Ag3AsSe4 [P-43m, no. 215] was studied in r²SCAN, where its bulk modulus equals 50 GPa. Cs12CaHg11Sb12Se36 [Cm] was studied in HSE06, where its cell volume per atom equals 34.8 Å³ per atom. sodium vanadium oxide (NaV3O7) [Pnma, no. 62] was studied in r2SCAN+U, where its magnetic moment per atom equals 0.00 Bohr magnetons per atom. DyGaO3 [Pnma] was studied in HSE06 (remark: 4f levels left out), where its calculated smallest direct gap equals 5.83 eV. Within HSE06, as a correction to r2SCAN+rVV10, Ge(TeO3)2 (011) [P2_1/c, no. 14] (atoms: as cut) is found to have a HSE06 depth of the valence band maximum below the vacuum level of 10.61 eV and an electron affinity χ calculated with HSE06 of 5.33 eV. Within r²SCAN, the (221) surface of Hf4NiGa intermetallic [P4/mcc, no. 124] is found to have a surface energy per unit area of 2.11 J m⁻². Interstitial O in Ni8GeSi7 [P-1] was studied in r²SCAN, where its O–host binding energy for a single guest atom equals 0.25 eV, its volume occupied by a single inserted O atom equals 12.7 Å^3 and its change in total cell magnetisation on addition of one oxygen atom equals 0.00 μB. Within RPBE, zirconium molybdenum silicide (ZrMoSi) [Pnma, no. 62] is found to have a N adsorption energy (RPBE) of -2.18 eV. The (101) surface of silver magnesium gallium selenide (AgMgGaSe3) [P2_1, no. 4] was studied in r²SCAN, where its E_vac − E_VBM equals 5.77 eV. Th5SiSe5 [C2/m, no. 12] was studied in r²SCAN, where its mass density equals 8.37 g cm⁻³, its formation energy ΔE_cp relative to the most competing phases equals 14 meV atom⁻¹, its cohesive energy E_c equals 5.96 eV per atom and its DOS(E_F) equals 0.57 per eV per atom. Within r²SCAN, the (103) surface of HfNb2Re [Immm] is found to have a vacuum work function of 3.57 eV. gadolinium vanadium oxide (GdV2O4) [I4_1/amd, no. 141] was studied in HSE06, where its calculated E_gap equals 0.00 eV. SbAsSe3 [P2_1/c, no. 14] was studied in HSE06+D3, where its magnetic moment per atom equals 0.00 Bohr magnetons per atom. yttrium scandium nitride (Y2ScN3) [Immm, no. 71] was studied in HSE06, where its calculated smallest direct gap equals 1.55 eV. The (010) surface of HgSnSe [Cmme] was studied in r2SCAN+rVV10, where its surface energy per unit area equals 0.38 J m⁻². vanadium gallium nitride (V3GaN) [Cmcm, no. 63] was studied in r²SCAN (remark: the magnetic order is undecided), where its magnetic moment per atom equals 0.00 Bohr magnetons per atom.